DFT results

r2SCAN run on cubic CoSi (P2_13), freestanding 1.1 nm (100) film, 20-atomic-layer slab, both surfaces Co/Si-terminated and cut 1.32 Å above the next Co/Si layer, T = 300 K, transport along the lower-conductance in-plane <100> direction, projected onto atomic spheres (remark: magnetic here, unlike the bulk, perhaps spuriously; functionals differ widely on its moments) finished: layer-resolved ballistic conductance fraction (layer 1 from the top, Si plane) = 1.4 %, layer-resolved ballistic conductance fraction (layer 2 from the top, Co plane) = 17.2 %, layer-resolved ballistic conductance fraction (layer 3 from the top, Co plane) = 15.3 %, layer-resolved ballistic conductance fraction (layer 4 from the top, Si plane) = 0.4 %, layer-resolved ballistic conductance fraction (layer 5 from the top, Si plane) = 0.5 %, layer-resolved ballistic conductance fraction (layer 6 from the top, Co plane) = 11.2 %